DFT results

crystal	space group	system	method	remark	result
Y4RuNi3	I4/mmm	-1.5% biaxial strain in the (001) plane	SevenNet-0 (machine-learned potential)	-	energy relative to the unstrained cell 3.785 meV/atom; mean in-plane stress, positive in tension -2.029 GPa
cubic H6PdRb2	Fm-3m	-0.5% biaxial strain in the (001) plane	LDA+SOC	-	energy relative to the unstrained cell 0.071 meV/atom; mean in-plane stress, positive in tension -0.146 GPa
Pd8Sn3	C2/m	+3% uniaxial strain along [100]	DFT-HSE06	-	energy relative to the unstrained cell 1.368 meV/atom; uniaxial stress, positive in tension 1.129 GPa
trigonal Hf4S5Se5Ti	P3m1	+2% biaxial strain in the (0001) plane	PET-MAD-S 1.6+D3(BJ) (machine-learned potential)	-	energy relative to the unstrained cell 8.337 meV/atom; mean in-plane stress, positive in tension 2.776 GPa
In4ZrTe4	P-1	-1% uniaxial strain along [001]	N12	-	energy relative to the unstrained cell 0.489 meV/atom; uniaxial stress, positive in tension -0.429 GPa
Zn4SSePo2	I-42m	+3% uniaxial strain along [110]	DFT-PBEsol	-	energy relative to the unstrained cell 4.303 meV/atom; uniaxial stress, positive in tension 1.857 GPa
hexagonal SSeW	P-6m2	+1% biaxial strain in the (0001) plane	PET-OMat-S+D3(BJ) (machine-learned potential)	-	energy relative to the unstrained cell 2.840 meV/atom; mean in-plane stress, positive in tension 2.398 GPa
orthorhombic Al3Cu12Ti	Fmm2	+1% uniaxial strain along [100]	EAM (force field)	doubtful: it relaxed to a cell whose proportions differ from the given one's by over 8%	energy relative to the unstrained cell 0.490 meV/atom; uniaxial stress, positive in tension 1.185 GPa
HfTi2Te6	P-31m	-1.2% biaxial strain in the (0001) plane	rev-vdW-DF2	-	energy relative to the unstrained cell 2.347 meV/atom; mean in-plane stress, positive in tension -1.060 GPa
ZrSnPtSe6	P3m1	+2% biaxial strain in the (0001) plane	r²SCAN+D3(BJ)	-	energy relative to the unstrained cell 8.860 meV/atom; mean in-plane stress, positive in tension 2.825 GPa
orthorhombic S2Sc2Te	Immm	+3% biaxial strain in the (001) plane	PET-MAD-S 1.6 (machine-learned potential)	-	energy relative to the unstrained cell 19.08 meV/atom; mean in-plane stress, positive in tension 3.776 GPa
tetragonal Hg3S5Zn2	I-4m2	-0.5% uniaxial strain along [001]	PET-OMat-S (machine-learned potential)	-	energy relative to the unstrained cell 0.065 meV/atom; uniaxial stress, positive in tension -0.172 GPa
wurtzite SeZn	P63mc	+3% uniaxial strain along [11-20], other dimensions held	Stillinger-Weber (force field)	-	energy relative to the unstrained cell 6.794 meV/atom; uniaxial stress, positive in tension 3.269 GPa
monoclinic Se12Ti3Zr	Cm	-0.5% uniaxial strain along [100]	GFN1-xTB (tight binding)	doubtful	energy relative to the unstrained cell 0.431 meV/atom; uniaxial stress, positive in tension -1.345 GPa
cubic HfTa	Pm-3m	-2.25% biaxial strain in the (001) plane, other dimensions held	PET-OMAD-S (machine-learned potential)	-	energy relative to the unstrained cell 15.83 meV/atom; mean in-plane stress, positive in tension -6.177 GPa
triclinic CuO4W	-	+2% uniaxial strain along [001]	PET-OMAD-S (machine-learned potential)	-	energy relative to the unstrained cell 0.992 meV/atom; uniaxial stress, positive in tension 1.308 GPa
orthorhombic Pb2S3Sn2Te	Pmm2	-3.6% uniaxial strain along [100], other dimensions held	PET-OMat-S (machine-learned potential)	-	energy relative to the unstrained cell 8.081 meV/atom; uniaxial stress, positive in tension -2.609 GPa
orthorhombic Br2Li5N	Immm	+3% biaxial strain in the (001) plane	MACE-MPA-0 (machine-learned potential)	-	energy relative to the unstrained cell 5.970 meV/atom; mean in-plane stress, positive in tension 1.766 GPa
body-centered cubic Mo	-	+2.4% uniaxial strain along [001], other dimensions held	DFT-r2SCAN	doubtful	energy relative to the unstrained cell 13.27 meV/atom
tetragonal Co5P2Y2	P4/mmm	+3% biaxial strain in the (001) plane	SevenNet-0 (machine-learned potential)	-	energy relative to the unstrained cell -5.196 meV/atom; mean in-plane stress, positive in tension -0.623 GPa
chalcopyrite AgInSe2	I-42d	+2.4% uniaxial strain along [001]	rSCAN	-	energy relative to the unstrained cell 1.192 meV/atom; uniaxial stress, positive in tension 0.581 GPa
CuAl6	I4/mmm	-2.25% biaxial strain in the (001) plane	SevenNet-0 (machine-learned potential)	-	energy relative to the unstrained cell 5.893 meV/atom; mean in-plane stress, positive in tension -2.815 GPa
In3Ga4Sb4As3	R3m	+1.2% biaxial strain in the (0001) plane	DFT-PBEsol	-	energy relative to the unstrained cell 2.530 meV/atom; mean in-plane stress, positive in tension 1.222 GPa
monoclinic PdSe2	P21/c	-2% biaxial strain in the (010) plane	r²SCAN+rVV10	-	energy relative to the unstrained cell 6.860 meV/atom; mean in-plane stress, positive in tension -2.551 GPa
hexagonal B2Ta	-	+3.6% uniaxial strain along [11-20]	PET-MAD-S 1.6 (machine-learned potential)	-	energy relative to the unstrained cell 14.75 meV/atom; uniaxial stress, positive in tension 14.12 GPa
HgGa4As4Se	R3m	+3.6% uniaxial strain along [1-100]	DFT-PBEsol	-	energy relative to the unstrained cell 8.330 meV/atom; uniaxial stress, positive in tension 3.205 GPa
tetragonal Pd7V	I4/mmm	+2% biaxial strain in the (110) plane	PET-MAD-S 1.6 (machine-learned potential)	-	energy relative to the unstrained cell 10.64 meV/atom; mean in-plane stress, positive in tension 5.644 GPa
orthorhombic Si3Sr2	Cmcm	-1.2% biaxial strain in the (001) plane	DFT-PBEsol	-	energy relative to the unstrained cell 2.185 meV/atom; mean in-plane stress, positive in tension -0.953 GPa
monoclinic AlCuHg2Se4	Cm	-1% uniaxial strain along [001]	PET-MAD-S 1.6 (machine-learned potential)	-	energy relative to the unstrained cell 0.331 meV/atom; uniaxial stress, positive in tension -0.434 GPa
monoclinic O6ThTiZr	Cm	+1.6% uniaxial strain along [100]	MACE-MPA-0 (machine-learned potential)	-	energy relative to the unstrained cell 1.532 meV/atom; uniaxial stress, positive in tension 2.199 GPa
Co2Al3	P-3m1	+1% biaxial strain in the (11-20) plane	MEAM (force field)	-	energy relative to the unstrained cell 2.380 meV/atom; mean in-plane stress, positive in tension 2.706 GPa
hexagonal Au5W	P-62m	+2.4% biaxial strain in the (0001) plane, other dimensions held	PET-OMAD-S (machine-learned potential)	-	energy relative to the unstrained cell 24.43 meV/atom; mean in-plane stress, positive in tension 9.071 GPa